Calculated properties

Ag3RhSr4 (R-3m, No. 166); DFT (PBEsol); ΔEf -0.18 eV atom⁻¹
Sn2AlNi9 (P4/mmm, No. 123); DFT (PBEsol); ΔEf -0.30 eV atom⁻¹
TaAlMg2O6 (R3, No. 146); DFT-LDA (remark: doubtful: it includes the strain energy of another functional's geometry); ΔEf -3.21 eV atom⁻¹
PbCdCu2SeS3 (P1, No. 1); r²SCAN+D3(BJ) (remark: doubtful: it includes the strain energy of another functional's geometry); ΔEf -0.45 eV atom⁻¹
In5AlP5As (P3m1); r2SCAN meta-GGA; ΔEf -0.41 eV atom⁻¹
In2CuAu2Ni (P3m1, No. 156); r2SCAN meta-GGA (remark: doubtful: it includes the strain energy of another functional's geometry); ΔEf -0.05 eV atom⁻¹
Al4BaS7 (C2/c, No. 15); DFT (PBEsol); ΔEf -1.28 eV atom⁻¹
Pd2PtAl5 (I4/mmm, No. 139); rev-vdW-DF2; ΔEf -0.66 eV atom⁻¹
Ni4Pt3 (R3, No. 146); r2SCAN meta-GGA; ΔEf -0.07 eV atom⁻¹
Hg4MgS5 (P6_3mc, No. 186); HSE06 hybrid DFT (remark: doubtful: two programs disagree under PBEsol); ΔEf -0.48 eV atom⁻¹
AgV7 (Im-3m, No. 229); HSE06 hybrid DFT; ΔEf 0.21 eV atom⁻¹
SnY2MgO6 (P-6m2, No. 187); DFT (PBEsol); ΔEf -2.85 eV atom⁻¹
Ag3PdLa4 (Pmm2, No. 25); BLYP (remark: doubtful: it includes the strain energy of another functional's geometry); ΔEf -0.49 eV atom⁻¹
Pt4MgCa (F-43m, No. 216); HSE06 hybrid DFT (remark: doubtful: it includes the strain energy of another functional's geometry); ΔEf -0.84 eV atom⁻¹
In2Ba (P6/mmm, No. 191); SevenNet-l3i5 (machine-learned potential); ΔEf -0.45 eV atom⁻¹
Ni2CoWSi5 (Imm2, No. 44); PET-OMat-S (machine-learned potential); ΔEf -0.26 eV atom⁻¹